DFT results

the reaction InCl$_3$(CO)(g) → InCl$_3$(g) + CO(g) was studied in r²SCAN-D4//ωB97X-D3(BJ) (remark: not checked against measurements), where its energy required to break the bond at T = 0 K equals 0.38 eV.
Within B2GP-PLYP-D3(BJ)//ωB97X-D3(BJ), the gas-phase dissociation ReO2Cl2 → ReOCl2 + O (remark: not checked against measurements) is found to have an energy required to break the bond at T = 0 K of 5.86 eV.
Within PBE0-D3(BJ)//ωB97X-D3(BJ), the gas-phase dissociation TeMe(SH) → TeMe + SH (remark: not checked against measurements) is found to have an energy required to break the bond at T = 0 K of 2.25 eV.
the reaction Rh(C$_2$H$_4$)(CO)(g) → Rh(C$_2$H$_4$)(g) + CO(g) was studied in ωB97M-V//ωB97X-D3(BJ) (remark: not checked against measurements), where its energy required to break the bond at T = 0 K equals 1.54 eV.
the dissociation of HfOF into HfF and O in the gas phase was studied in ωB97M-V//ωB97X-D3(BJ) (remark: not checked against measurements), where its energy required to break the bond at T = 0 K equals 7.05 eV.
Within r²SCAN-D4//ωB97X-D3(BJ), the gas-phase dissociation In(allyl)Me2 → InMe2 + allyl (remark: not checked against measurements) is found to have an energy required to break the bond at T = 0 K of 1.79 eV.
Within B2GP-PLYP-D3(BJ)//ωB97X-D3(BJ), the dissociation of GaOCl into GaCl and O in the gas phase (remark: not checked against measurements) is found to have an energy required to break the bond at T = 0 K of 3.14 eV.
the reaction RhF$_2$(OH)(g) → RhF$_2$(g) + OH(g) was studied in r²SCAN-D4//ωB97X-D3(BJ) (remark: not checked against measurements), where its energy required to break the bond at T = 0 K equals 2.49 eV.
the unimolecular gas-phase decomposition of Ga(SiH$_3$) to Ga + SiH$_3$ was studied in r²SCAN-D4//ωB97X-D3(BJ) (remark: not checked against measurements), where its energy required to break the bond at T = 0 K equals 2.13 eV.
the gas-phase dissociation CFClBr → CClBr + F was studied in CCSD(T)//ωB97X-D3(BJ) (remark: not checked against measurements), where its energy required to break the bond at T = 0 K equals 4.09 eV.
Within B2GP-PLYP-D3(BJ)//ωB97X-D3(BJ), the dissociation of IrO$_2$Br into IrOBr and O in the gas phase (remark: not checked against measurements) is found to have an energy required to break the bond at T = 0 K of 5.22 eV.
Within ωB97M-V//ωB97X-D3(BJ), the gas-phase dissociation GaMe2(CH2Ph) → GaMe2 + CH2Ph (remark: not checked against measurements) is found to have an energy required to break the bond at T = 0 K of 2.74 eV.
the gas-phase dissociation Zn(OiPr)2 → Zn(OiPr) + OiPr was studied in PBE0-D3(BJ)//ωB97X-D3(BJ) (remark: not checked against measurements), where its energy required to break the bond at T = 0 K equals 3.47 eV.
the dissociation of Zr(SiH$_3$)Cl$_3$ into Zr(SiH$_3$)Cl$_2$ and Cl in the gas phase was studied in ωB97M-V//ωB97X-D3(BJ) (remark: not checked against measurements), where its energy required to break the bond at T = 0 K equals 5.10 eV.
Within B2GP-PLYP-D3(BJ)//ωB97X-D3(BJ), the gas-phase dissociation CF3C≡CF → CF3CC + F (parent molecule: tetrafluoropropyne) (remark: not checked against measurements) is found to have an energy required to break the bond at T = 0 K of 5.70 eV.
Within B2GP-PLYP-D3(BJ)//ωB97X-D3(BJ), the gas-phase dissociation AlCl2(OMe) → AlCl2 + OCH3 (remark: not checked against measurements) is found to have an energy required to break the bond at T = 0 K of 4.85 eV.
Within ωB97M-V//ωB97X-D3(BJ), the gas-phase dissociation VMe2 → VMe + CH3 (remark: not checked against measurements) is found to have an energy required to break the bond at T = 0 K of 2.47 eV.
Within r²SCAN-D4//ωB97X-D3(BJ), the gas-phase dissociation HfCp2F2 → HfCp2F + F (remark: not checked against measurements) is found to have an energy required to break the bond at T = 0 K of 6.25 eV.
Within CCSD(T)//ωB97X-D3(BJ), the gas-phase dissociation Sb(vinyl)2 → Sb(vinyl) + C2H3 (remark: not checked against measurements) is found to have an energy required to break the bond at T = 0 K of 2.66 eV.
Within B2GP-PLYP-D3(BJ)//ωB97X-D3(BJ), the gas-phase dissociation ZrCp2 → ZrCp + Cp (remark: not checked against measurements; a ground state's spin is unsure) is found to have an energy required to break the bond at T = 0 K of 5.11 eV.
Within PBE0-D3(BJ)//ωB97X-D3(BJ), the gas-phase dissociation SiH2Me → SiHMe + H (remark: not checked against measurements) is found to have an energy required to break the bond at T = 0 K of 2.96 eV.
Within ωB97M-V//ωB97X-D3(BJ), the dissociation of SiH$_2$FBr into SiHFBr and H in the gas phase (remark: not checked against measurements) is found to have an energy required to break the bond at T = 0 K of 3.95 eV.
Within PBE0-D3(BJ)//ωB97X-D3(BJ), the gas-phase dissociation Se(tBu)Cl → Se(tBu) + Cl (remark: not checked against measurements) is found to have an energy required to break the bond at T = 0 K of 2.79 eV.
the dissociation of SiF$_3$(OCH$_2$CF$_3$) into SiF$_2$(OCH$_2$CF$_3$) and F in the gas phase was studied in PBE0-D3(BJ)//ωB97X-D3(BJ) (remark: not checked against measurements), where its energy required to break the bond at T = 0 K equals 6.72 eV.
Within ωB97M-V//ωB97X-D3(BJ), the dissociation of Ge(O)H into GeH and O in the gas phase (remark: not checked against measurements) is found to have an energy required to break the bond at T = 0 K of 4.42 eV.
Within CCSD(T)//ωB97X-D3(BJ), the reaction LaCl$_3$(OH$_2$)(g) → LaCl$_3$(g) + H$_2$O(g) (remark: not checked against measurements) is found to have an energy required to break the bond at T = 0 K of 1.00 eV.
Within B2GP-PLYP-D3(BJ)//ωB97X-D3(BJ), the dissociation of SnCl(OH)$_3$ into Sn(OH)$_3$ and Cl in the gas phase (remark: not checked against measurements) is found to have an energy required to break the bond at T = 0 K of 3.68 eV.
the gas-phase dissociation InCl2(dmae) → InCl(dmae) + Cl (dmae: 2-dimethylaminoethoxo) was studied in ωB97M-V//ωB97X-D3(BJ) (remark: not checked against measurements), where its energy required to break the bond at T = 0 K equals 4.08 eV.
Within r²SCAN-D4//ωB97X-D3(BJ), the gas-phase dissociation P(OEt)2 → P(OEt) + OEt (remark: not checked against measurements; a structure keeps a stray imaginary mode) is found to have an energy required to break the bond at T = 0 K of 3.36 eV.
the gas-phase dissociation Ru(EtCp)(CO) → Ru(CO) + EtCp was studied in ωB97M-V//ωB97X-D3(BJ) (remark: not checked against measurements), where its energy required to break the bond at T = 0 K equals 3.59 eV.
Within ωB97M-V//ωB97X-D3(BJ), the gas-phase dissociation BMe(OtBu) → B(OtBu) + CH3 (remark: not checked against measurements) is found to have an energy required to break the bond at T = 0 K of 2.23 eV.
the dissociation of CHCl into CCl and H in the gas phase was studied in PBE0-D3(BJ)//ωB97X-D3(BJ) (remark: not checked against measurements; a ground state's spin is unsure), where its energy required to break the bond at T = 0 K equals 3.22 eV.